DFT results

Task: estimate the DFT-r2SCAN result for amorphous gallium zinc oxide (Ga:Zn = 1:1 in atomic ratio) with interstitial hydrogen (EF at CBM, ½H₂ as reference state, 162-atom structure no. 1) (remark: a learned potential made the glass; not checked against measurements; includes a lasting rearrangement of the glass).
Answer: defect formation energy at the lowest-energy site (q = -1, OH beside two trapped electrons) 0.14 eV

Task: estimate the HSE06 on r²SCAN geometries result for an O atom (bonded to 4 In; 3.50 Å from the defect) at interstitial H (charge -1; as a hydroxyl; nearest metals Zn at 2.4 Å, Ga at 2.5 Å, In at 2.7 Å, In at 2.7 Å and In at 2.7 Å) in non-crystalline In–Ga–Zn oxide with [In]:[Ga]:[Zn] = 2:1:3 (remark: such values missed their lab check; a learned potential made the glass; metals trap two of the electrons, and in HSE06 such forms are almost never as stable as charge +1; includes a lasting rearrangement of the glass).
Answer: NQCC C_Q for ¹⁷O 2.71 MHz

Task: estimate the ωB97M-V//PBE0-D3(BJ) result for the gas-phase reaction Ti(OMe)4(NH3) → Ti(OMe)4 + NH3 (remark: not checked against measurements).
Answer: BDE_298 42.9 kJ/mol, ΔG_rxn at 298 K and 1 bar 2 kJ/mol, ΔG_rxn at 500 K and 1 bar -24 kJ/mol and ΔG_rxn at 700 K and 1 bar -49 kJ/mol

Q: What does r²SCAN+rVV10 give for one He atom in amorphous Al2O3 (at one cell's bottleneck, in a ring of 6 Al and 6 O atoms, centred 1.7 Å from the nearest atom of the undisturbed glass, closest contact He to O 2.06 Å) (remark: a learned potential made the glass)?
A: The site-to-site jump distance across the barrier is 4.9 Å, the greatest start-to-end displacement of an atom of the glass matrix in the activated hop is 0.1 Å, the hopping barrier for that one jump from its shallower minimum, using coarser settings is 0.75 eV and the barrier height of that single hop above the lower of its two minima, at coarser numerical settings is 1.03 eV.

Task: estimate the r²SCAN-D4//PBE0-D3(BJ) result for the gas-phase reaction SiF2 → SiF + F.
Answer: heat of reaction, ΔH, at 298 K 633.5 kJ/mol

Task: estimate the r²SCAN with spin–orbit coupling result for CaRhIn₄ (space group Pmma) (r2SCAN-optimized geometry with lattice parameters b < c < a).
Answer: Sharvin conductance per unit area through the (001) plane 0.213 ×10¹⁵ S/m², Sharvin conductance per unit area through the (100) plane 0.193 ×10¹⁵ S/m², Sharvin conductance per unit area through the (010) plane 0.317 ×10¹⁵ S/m², Sharvin conductance per unit area through the (110) plane 0.296 ×10¹⁵ S/m², Sharvin conductance per unit area through the (101) plane 0.215 ×10¹⁵ S/m² and Sharvin conductance per unit area through the (011) plane 0.304 ×10¹⁵ S/m²

Task: estimate the harmonic transition-state theory on r²SCAN+rVV10//rev-vdW-DF2 result for the surface reaction SiHOC(CH₃)(CHC(CH₃)(O))_ads → acac_ads + SiH_ads on Rh(111) (acac: acetylacetonate) (remark: the same calculation in rev-vdW-DF2 missed its lab check on barriers; the saddle has no imaginary mode on a rigid slab; the slab's lower magnetic state isn't used).
Answer: log10 of the forward rate constant in s⁻¹ at 200 °C 5.0, log10 of the forward rate constant in s⁻¹ at 300 °C 6.3, log10 of the forward rate constant in s⁻¹ at 400 °C 7.3 and base-10 logarithm of the per-site reverse rate constant in s⁻¹ at 300 °C and unit coverages 8.7

Task: estimate the r²SCAN+rVV10 result for initially bare TiN(100) after substitution of 1.4 N per nm², each by 3 F (surface area of 0.71 nm² per cell).
Answer: electron work function 4.30 eV and modification-induced work function change, ΔΦ 1.50 eV

Task: estimate the ωB97M-V/C-PCM//B3LYP-D4 result for the aqueous cleavage of the Sc-N bond of Sc(OH)2(H2O)-NHSc(OH)2(H2O) (a cluster model of ScN) by HF2⁻ (3 further explicit waters, etchant at 1 mol/L, a path on which the metal first binds the new group) (remark: this method missed its lab check; includes the metal's uptake of water; the metal may hold too few waters; forms with a further bridge, which can be much lower, were left out).
Answer: Gibbs free energy of the reactant complex relative to the separated reactants at 25 °C -96.4 kJ/mol, free energy of the Sc–F bond-forming transition state TS1 relative to the isolated reactants at 25 °C -77.8 kJ/mol, G(first intermediate) − G(separated reactants) at 25 °C (intermediate with the bond intact and a new non-water group on the metal) -135.6 kJ/mol, free energy of the second transition state (formation of the Sc–F bond) relative to the isolated reactants at 25 °C -82.4 kJ/mol, ΔG of the second intermediate vs. separated reactants (bond intact, new ligand other than H2O on the metal, 25 °C) -156.4 kJ/mol and free energy of the third transition state (Sc-N bond breaking with hydrogen transfer) with respect to the isolated reactants at 25 °C -100.3 kJ/mol

Task: estimate the transition-state theory on HSE06-D3(BJ)//r²SCAN+rVV10 result for the reaction C5H7O2* + H* → Hacac at a full inhibitor layer of acetylacetone (enol) (bound by Hacac + OH* → C5H7O2* + H2O; 3.1 per nm²) on a-Ta₂O₅ (4.7 OH/nm²) (A = 1.27 nm² per cell) (remark: r2SCAN+rVV10 missed its lab check on layers' densities and losses; a higher saddle may lie on the way; one patch of a glass that a learned potential made; other bonds change too; the slab has a lower form).
Answer: kB T² d ln k_fwd/dT at 250 °C 1.07 eV and decadic logarithm of the rate constant for the forward step in s⁻¹ at 250 °C 3.0

Q: What does LDA on r²SCAN+rVV10 geometries give for a freestanding (001)-oriented Hf₀.₅Zr₀.₅O₂ thin film 6 cation layers thick, cut from the ferroelectric orthorhombic Pca2_1 phase (polar axis c, Hf and Zr in alternate planes, with 2 × (O replaced by NH) on each face per 26 Å² cell, faces named by its polarization as cut) (remark: not checked against measurements; the film left that phase as it relaxed, and what it became depends on the search; rough, as the bare film leaves this phase)?
A: The reaction energy ΔE per replacement of O with NH on the pristine film, consuming NH₃ and releasing H₂O (negative if favourable) is 0.779 eV.

Task: estimate the HISS + transition-state theory with r²SCAN prefactors result for amorphous indium gallium oxide (In:Ga = 1:2 in atomic ratio) with interstitial hydrogen (site average) (remark: a learned potential made the glass; not checked against measurements; in r2SCAN it would probably ionise first at some sites).
Answer: log10(k/s⁻¹) of the lowest-barrier metal-to-metal H hop at 100 °C, q = -1 -0.2, log10(k/s⁻¹) of the lowest-barrier metal-to-metal H hop at 250 °C, q = -1 3.6 and log10(k/s⁻¹) of the lowest-barrier metal-to-metal H hop at 400 °C, q = -1 5.7